{"formula": "Bi1 Sb1 Se2 Te1", "case": "two-dimensional (2D) nanosheet", "xc": "SCAN", "EA [eV]": 4.88}
{"formula": "monoclinic ordered Rb0.5K0.5Au3S2", "sg": "Cm, monoclinic", "xc": "PBE", "harmonic mean of the directional hole effective masses [mₑ]": 1.474}
{"formula": "MgVAsO6", "sg": "Cm", "xc": "PBEsol", "electron effective mass m* [mₑ]": 2.96}
{"formula": "orthorhombic ordered Hf0.5Zr1.5CGe", "sg": "Cmm2, orthorhombic", "xc": "SevenNet-0 (machine-learned potential)", "remark": "doubtful: it relaxed to a cell whose proportions differ from the given one's by over 8%", "cell volume per atom [A^3/atom]": 20.8}